DFT results

BiSCl [Pnma], (001) surface / r²SCAN+rVV10 / surface energy 0.27 J/m^2
GaAs, doped with 10^17.9 cm⁻³ Zn, grown at 750 °C with anion share 0.5 / VASP (PBEsol with hybrid band edges) / base-10 logarithm of the hole concentration per cm³ 17.83 / acceptor energy level 0.0223 eV / chemical-potential supersaturation -0.786 eV
hP6-tungsten diboride / DFT-r2SCAN / crystal density 11.93 g/cm3 / energy above the convex hull of competing phases -33 meV/atom / crystal binding energy relative to isolated atoms 7.15 eV per atom / total density of states (TDOS) at E<sub>F</sub> 0.11 per eV per atom; vs measured: WB2 (hexagonal): density = 12.75 g/cm³
HgCd<sub>2</sub>F<sub>6</sub> [Immm] / DFT-r2SCAN / r2SCAN high-frequency relative permittivity 2.87
calcium yttrium aluminate (CaYAlO<sub>4</sub>) [I4mm] / DFT-r2SCAN (remark: without LO-TO splitting) / highest Γ-point phonon frequency 810 1/cm
Er<sub>2</sub>ScNi<sub>2</sub> [R-3], hydrogen interstitial / DFT-r2SCAN (remark: 4f moments left out) / E<sub>b</sub> of one added H atom 1.01 eV / V(host + one H atom) − V(host) -2.1 Å^3 / H-induced change in net cell magnetic moment (one atom added) 0.00 μB
PbInF7 [P21] / r²SCAN+rVV10 / vertical energy spacing from the valence band edge to the next band below 0.21 eV / smallest splitting between the lowest and next conduction bands near the conduction band minimum 2.43 eV / closest approach in energy of the top valence band to the next lower band around the VBM 0.00 eV / magnitude of the exchange splitting of the conduction band edge 0.00 eV / absolute VBM offset between spin channels 0.00 eV
SnS (dopant: K, doping density: 10^19.25/cm³, growth: 250 °C at anion share 1) / our DFT code (r²SCAN) (remark: an upper limit) / log10(compensating charge concentration [cm^-3]) 12
Cs<sub>2</sub>Ag<sub>3</sub>Te<sub>2</sub>F(20-1) surface [C2/m] / r²SCAN+rVV10 (remark: perhaps lowered by a distortion) / surface energy 0.40 J/m^2
MgBeC [P4/nmm] / TASK / computed energy band gap 2.47 eV
La<sub>2</sub>Pr<sub>2</sub>O<sub>4</sub>Se<sub>3</sub> [Amm2] / DFT-HSE06 (remark: 4f levels left out) / computed smallest direct band-gap energy E<sub>g</sub>,dir 2.44 eV
LiBaPdGe [P21/m], (001) surface / DFT-PBE / surface energy 0.41 J/m^2
BaCuAs [P63/mmc] / DFT-r2SCAN / crystal density 6.08 g/cm3 / energy above the convex hull of competing phases -38 meV/atom / crystal binding energy relative to isolated atoms 3.84 eV per atom / total density of states (TDOS) at E<sub>F</sub> 0.06 per eV per atom
CsNaPd<sub>4</sub>As<sub>4</sub> [C2/m] / DFT-r2SCAN / crystal density 6.24 g/cm3 / energy above the convex hull of competing phases 18 meV/atom / crystal binding energy relative to isolated atoms 3.47 eV per atom / total density of states (TDOS) at E<sub>F</sub> 0.30 per eV per atom
Nb<sub>2</sub>In<sub>2</sub>C [P-3m1] / DFT-r2SCAN / magnetization M 0.00 μ_B/atom
PbV2O7 [R-3] / r²SCAN+U / crystal density 3.96 g/cm3 / energy above the convex hull of competing phases 30 meV/atom
TaSbO<sub>5</sub>(011) surface [P-1] / DFT-r2SCAN / surface energy 1.23 J/m^2
CuAlSiSe<sub>4</sub> [P222] / HSE06+D3 / magnetization M 0.00 μ_B/atom
Pd<sub>2</sub>Pt<sub>3</sub>Ga [Cm] / DFT-r2SCAN / crystal density 16.06 g/cm3 / energy above the convex hull of competing phases 39 meV/atom / crystal binding energy relative to isolated atoms 4.98 eV per atom / total density of states (TDOS) at E<sub>F</sub> 0.87 per eV per atom
BaCuGe [Pnma] / DFT-r2SCAN / crystal density 5.75 g/cm3 / energy above the convex hull of competing phases 18 meV/atom / crystal binding energy relative to isolated atoms 3.73 eV per atom / total density of states (TDOS) at E<sub>F</sub> 0.47 per eV per atom
Hf<sub>2</sub>Ga<sub>2</sub>C [P-3m1] / DFT-r2SCAN / crystal density 10.45 g/cm3 / energy above the convex hull of competing phases 70 meV/atom / crystal binding energy relative to isolated atoms 5.87 eV per atom / total density of states (TDOS) at E<sub>F</sub> 0.21 per eV per atom
LaIr(110) surface [P4/mmm] / r²SCAN+rVV10 / electron work function 3.09 eV
Sc<sub>5</sub>CO<sub>4</sub>(310) surface [I4/m] / DFT-r2SCAN / surface energy 1.34 J/m^2
Ag<sub>3</sub>O [P6<sub>3</sub>/m] / DFT-r2SCAN / formation energy from the elements 0.04 eV per atom